Li2Te (P63/mmc, hexagonal) / DFT-HSE06 / calculated Eg (direct): 3.29 eV
RbNaMoO4 (P21) / DFT-r2SCAN / calculated Eg (direct): 5.02 eV
SrCaO2 (R-3m, rhombohedral) / DFT-HSE06 / calculated Eg (direct): 5.14 eV
W3Se2Br12 (C2/m, monoclinic) / DFT-HSE06 / calculated Eg (direct): 1.35 eV
Cs4Sr(O2)3 (P-6m2, hexagonal) / DFT-HSE06 / calculated Eg (direct): 2.04 eV
CuInGeSe4 (I-4) / HSE06+D3 / calculated Eg (direct): 1.85 eV / theoretical density: 5.53 g/cc / signed distance to the hull of all other phases (positive above): 11 meV/atom
Bi2Sn5I10 (P-3m1, trigonal) / DFT-HSE06 / calculated Eg (direct): 0.81 eV
K3AuSn4 (Pmmn) / DFT-HSE06 / calculated Eg (direct): 0.91 eV
NaZn4As3 (R-3m, rhombohedral) / DFT-r2SCAN / calculated Eg (direct): 0.46 eV
ZrNbI5 (P-1, triclinic) / DFT-HSE06 / calculated Eg (direct): 1.51 eV
AlVO4 (P3121, trigonal) / DFT-r2SCAN / calculated Eg (direct): 4.01 eV
Sr2AlSbO6 (R-3) / DFT-r2SCAN / calculated Eg (direct): 3.19 eV